Co5Al7 in Amm2, +4.5% shear strain between [100] and [010]
functional: HISS
remark: doubtful: the cells may be in different spin or electronic states, so their differences needn't come from the stated change
density of states within about 0.4 eV of the Fermi level: 0.227 states/eV per atom
spin polarisation near the Fermi level: -12.61 %
largest spin moment on one atom: 1.614 μB

CuGa2Te4 in Ama2
functional: r2SCAN meta-GGA
volume: 29.4 Å³ per atom

Ba2Pt3CuSn4 in P-4m2
functional: r2SCAN meta-GGA
volume: 24.1 Å³ per atom

rhombohedral BiAlO3, biaxially strained by -1% in the (11-20) plane
functional: GGA-PBEsol
volume: 10.8 Å³ per atom

Cu2CdHfSe2Te2 in Fmm2, keeping the Cu2CdTiSe2Te2 lattice
functional: GGA-PBEsol
calculated band gap: 0.65 eV

Mg2Cd5S5Se2 in Cm
functional: TPSS
remark: doubtful: it includes the strain energy of another functional's geometry
formation energy: -0.85 eV per atom

ScNb2O6 in P2_1
functional: MACE-MPA-0 (machine-learned potential)
energy relative to the P21/c order: 0.556 meV/atom

Hf2SiNi4Ge4 in Immm
functional: AM05
remark: doubtful: it includes the strain energy of another functional's geometry
formation energy: -0.45 eV per atom

C3BrN in P2_1/m
functional: vdW-DF-C09
volume: 17.2 Å³ per atom

ordered Mg0.6Hg0.4Se0.2Te0.8 in R3m, biaxially strained by -1% in the (0001) plane
functional: r2SCAN meta-GGA
calculated smallest direct gap: 0.789 eV

C10H20N6NiO8S2 in P-1, at 2 GPa
functional: MACE-MPA-0+D3(BJ) (machine-learned potential)
lowest optical phonon at the zone centre (negative if imaginary): 69.16 cm⁻¹

ScInTe2 in R-3m
functional: GGA-PBEsol
elastic Debye temperature: 218.7 K

La2TiZnSb2O2 in P-4m2
functional: HSE06 hybrid DFT
lowest optical phonon at the zone centre (negative if imaginary): 62.44 cm⁻¹

ordered Sn0.5Si3.5C in Cm, biaxially strained by +1.6% in the (001) plane
functional: r2SCAN meta-GGA
volume: 17.4 Å³ per atom

NiAuIn in Imma
functional: r2SCAN meta-GGA
formation energy: -0.17 eV per atom

Ir4In3Sn3 in P2/m
functional: r2SCAN meta-GGA
density: 12.53 g/cm³
mean distance to the nearest neighbour: 2.714 Å
lattice constant a: 5.559 Å
lattice constant b: 4.492 Å
lattice constant c: 7.796 Å
β of the conventional cell: 90.13 °

TiSn2S3Se3 in R3, +2% uniaxial strain along [11-20], other dimensions held
functional: HSE06+D3
calculated smallest direct gap: 1.294 eV
energy relative to the unstrained cell: 2.902 meV/atom
uniaxial stress, positive in tension: 2.084 GPa

CsRbK2Cl4 in P2/m
functional: GGA-PBEsol
static dielectric constant: 5.6

Fe9Al2Ga in C2/m, C2/m ordering
functional: GGA-PBEsol
density of states within about 0.4 eV of the Fermi level: 1.029 states/eV per atom
spin polarisation near the Fermi level: -20.41 %
largest spin moment on one atom: 2.378 μB
energy relative to the Immm order: 0.063 meV/atom

C50H48N6O2 in P-1
functional: HSE06+D3(BJ)
remark: doubtful: it includes the strain energy of another functional's geometry
formation energy: -0.03 eV per atom

BaBiSbO6 in P312, keeping the BaBiAsO6 lattice
functional: SevenNet-0 (machine-learned potential)
elastic constant C44: 38.09 GPa
Poisson's ratio (Hill average): 0.357
longitudinal speed of sound in a polycrystal: 4.810 km/s
transverse speed of sound in a polycrystal: 2.266 km/s
elastic Debye temperature: 300.5 K

TiZnGa2 in P4/mmm
functional: SevenNet-l3i5 (machine-learned potential)
formation energy: -0.38 eV per atom

BaPbUCoO6 in I-4m2
functional: SevenNet-0 (machine-learned potential)
volume: 14.7 Å³ per atom

Fe2Al3Sn in Fd-3m
functional: SevenNet-l3i5 (machine-learned potential)
formation energy: -0.14 eV per atom

KScTe2 in P6_3/mmc
functional: r2SCAN meta-GGA
formation energy: -1.49 eV per atom

La3Pt2O7 in I4/mmm
functional: HSE06 hybrid DFT
remark: doubtful: it includes the strain energy of another functional's geometry
formation energy: -1.99 eV per atom

Zn3SSeTe in Imm2, +1.5% [010] uniaxial strain
functional: Stillinger-Weber (force field)
volume: 24.0 Å³ per atom

CdMnSSe in Pmm2
functional: PBE0
largest spin moment on one atom: 4.503 μB

LaAlSe3 in R-3c
functional: MACE-MPA-0+D3(BJ) (machine-learned potential)
remark: doubtful: the cell is unstable against strain in DFT
shear modulus (Hill average): 18.62 GPa
Young's modulus (Hill average): 51.51 GPa
elastic constant C11: 109.9 GPa
elastic constant C12: 77.42 GPa
elastic constant C13: 53.08 GPa
elastic constant C33: 89.10 GPa

ordered Sc0.25In0.25Ga0.5N in P4/mmm
functional: HSE06 hybrid DFT
calculated band gap: 0.00 eV

ordered ScSb0.5As0.25P0.25 in P-3m1
functional: r2SCAN meta-GGA
lattice constant a: 3.959 Å
lattice constant c: 13.27 Å
density: 4.879 g/cm³
mean distance to the nearest neighbour: 2.774 Å

TaW4MoP6 in P3m1
functional: PET-MAD-S 1.6 (machine-learned potential)
volume: 16.6 Å³ per atom